DFT results

With sX-LDA, we obtain for the (010) HgCaSrP₂ surface (Cmc2₁, no. 36) (8.3 Å slab) a VBM depth below vacuum of 2.93 eV.
With PBEsol, we obtain for Bi₂MgBa₂ (Ibam, no. 72) an average volume per atom of 38.3 Å3/atom.
With PBEsol, we obtain for the (110) Zn₂MnN₃ surface (Cmc2₁, no. 36) (9.4 Å slab) (remark: not the ground state) a magnetization M of 0.31 Bohr magnetons per atom.
Calculations on the (001) dibarium germanate surface (I4/mmm, no. 139) (6.5 Å slab) with MS-PBEl yield an E_vac − E_CBM of 0.77 eV.
With PBEsol, we obtain for the (100) HoSF surface (P4/nmm, no. 129) (3.7 Å slab) a surface energy per unit area of 0.53 J/m².
Calculations on Ru_Fe (site 8 of 8) in Ni₃Co₅Fe₈ (P4mm, no. 99) (dopant: Ru, 6.25%) with PBEsol yield a density of states within about 0.4 eV of the Fermi energy of 1.104 states/eV per atom, a spin polarization near the Fermi level of -62.91 %, a cell spin magnetic moment of 63.67 μ_B and a largest single-site spin moment (m_max) of 2.871 μ_B.
Calculations on Rh₄ZrSc₅ (P4/mmm, no. 123) with r2SCAN yield a lattice parameter along the a axis of 3.215 Å, a c of 17.39 Å, a crystallographic density Dx of 6.725 g/cm^3, a nearest-neighbor distance averaged over all atoms of 2.823 Å and a shortest interatomic distance d_min of 2.774 Å.
With rSCAN, we obtain for arsenopyrite-type rhodium diphosphide an average volume per atom of 15.2 Å3/atom.
With r2SCAN, we obtain for the (101̄0) Zn₄Sc₂MgCa surface (R3̄m, no. 166) (4.1 Å slab) a surface energy per unit area of 1.16 J/m².
Calculations on GeO2 (Pna21) with r2SCAN yield a lattice parameter along the a axis of 5.147 Å, a lattice constant b of 7.118 Å and a c of 5.052 Å.
Calculations on the (11-20) surface of Co3AgCu2 (P3m1) (7.7 Å film) with EAM (force field) yield a surface energy per unit area of 1.61 J/m².
Calculations on the (110) Cu₅Au₄Pt surface (P4/mmm, no. 123) (7.9 Å slab) with LDA (remark: doubtful) yield a density of states within about 0.2 eV of the Fermi energy of 0.365 states/eV per atom.
Calculations on F_S (site 2 of 6) in Zn₅Hg₂S₆Te (R3m, no. 160) (substitution level 1/18) with PBEsol (remark: doubtful: the moment doesn't fit the electron count, so bands are partly filled on this k-mesh) yield a cell spin magnetic moment of 0.551 μ_B and a largest single-site spin moment (m_max) of 0.041 μ_B.
With PBEsol, we obtain for Tl₂PdCl₆ (Fm3̄m, no. 225) a softest optical mode frequency at q = 0 (negative if unstable) of 27.90 1/cm.
Calculations on neutral La_Sr in LaCa₃Sr₂Te₆ (C2/m, no. 12) (36-atom supercell) with r2SCAN yield a density of states within about 0.4 eV of the Fermi energy of 0.333 states/eV per atom.
With HSE06, we obtain for Ca2Ni3O8 (C2/m) a theoretical minimum vertical band gap of 2.767 eV.
Calculations on Ag_Ir in Ir₂RuNb (P4/mmm, no. 123) (substitution level 1/16) with HSE06 yield a density of states within about 0.4 eV of the Fermi energy of 0.443 states/eV per atom.
Calculations on a neutral P vacancy (site 3 of 3) in Ga7P3As3Sb (Cm) (42-atom cell, from the pure elements) with r2SCAN+D3(BJ)-ATM yield a defect formation enthalpy ΔHf of 3.77 eV.
With LDA, we obtain for the (111) Ir₆Sc₂B surface (Fm3̄m, no. 225) (9.2 Å slab) a vacuum work function of 5.01 eV.
With MS1, we obtain for Te_P in cadmium tin diphosphide chalcopyrite (substitution level 1/16) a theoretical max. energy gap near EF of 0.611 eV and a theoretical energy gap between occupied and unoccupied states of 0.000 eV. Experiment gives undoped CdSnP2 (chalcopyrite, I-42d) a band gap of 1.17 eV.
Calculations on the (100) GaZn₂PN₄ surface (I4̄, no. 82) (6.7 Å slab) with PBEsol (remark: doubtful: the cell's symmetry or starting geometry may have kept it from a lower structure) yield an E_vac − E_CBM of 5.81 eV.
With HSE06, we obtain for the (112̄0) NiAs-type scandium monotelluride surface (14.1 Å slab) (remark: doubtful: it includes the strain energy of another functional's geometry) a surface energy per unit area of 0.73 J/m².
With r2SCAN+D3(BJ), we obtain for a two-dimensional structure of UNa₂I₆ (R3̄, no. 148) (2-layer slab) a largest single-site spin moment (m_max) of 2.087 μ_B.
Calculations on P_B (site 1 of 5) in magnesium heptaboride (C2/m, no. 12) (substitution level 1/56) with PBEsol yield an energy of substitution of 3.18 eV.